DFT results

When MgBeCd4Se2Te4 (C2) (+2% uniaxial strain along [010]) is calculated with PBEsol, the volume is 29.6 Å³/atom.
When cubic LiBa4B3N6 (Im-3m) is calculated with BEEF-vdW, the volume is 17.7 Å³/atom.
When orthorhombic BaMg2InGa (Fmm2) is calculated with PBEsol, the volume is 27.0 Å³/atom.
We ran SCAN+rVV10 on cubic YAuZnIn (F-43m) and found that its volume is 19.8 Å³/atom.